Calculated properties

According to LDA on r2SCAN+rVV10 geometries, a short-circuited TiN(111)/HfO2(001)/TiN(111) capacitor with a polar Pca2_1 film and Ti-terminated electrodes (8 cation planes thick, rock-salt TiN strained to fit the film, abrupt single-domain model, polarization counted from cubic fluorite, with 1/2 O removed and 1/2 F added for each outermost cation at its top interface, at the bottom electrode) (remark: the same calculation in r2SCAN+rVV10 missed its lab check; includes any change in the interface's bonding) has a ferroelectric modulation of the electron barrier height (polarisation away from minus towards the electrode) of -0.20 eV.
According to LDA on r2SCAN+rVV10 geometries, a ferroelectric Pca2_1 Hf0.5Zr0.5O2(001) film sandwiched between W(110) electrodes under short-circuit conditions (8 cation planes thick, ordered alloy, bcc W strained to fit the film, abrupt single-domain model, polarization counted from cubic fluorite, with 1/6 O added for each outermost cation at its top interface, at the bottom electrode) (remark: the same calculation in r2SCAN+rVV10 missed its lab check; includes any change in the interface's bonding) has a ferroelectric modulation of the electron barrier height (polarisation away from minus towards the electrode) of -0.41 eV.
At the spin-polarized r2SCAN+rVV10 on geometries relaxed without spin level, a short-circuited TiN(111)/ZrO2(001)/TiN(111) capacitor with a polar Pca2_1 film and Ti-terminated electrodes (8 cation planes thick, rock-salt TiN strained to fit the film, abrupt single-domain model, polarization counted from cubic fluorite, with 1/2 O removed for each outermost cation at its top interface, at the top electrode) (remark: the same calculation in r2SCAN+rVV10 missed its lab check; a band edge is near the Fermi level in r2SCAN+rVV10, so carriers may spill into the film; electrons in the film probably pin an interface's barrier; includes any change in the interface's bonding) shows a ferroelectric modulation of the electron barrier height (polarisation away from minus towards the electrode) of 0.60 eV.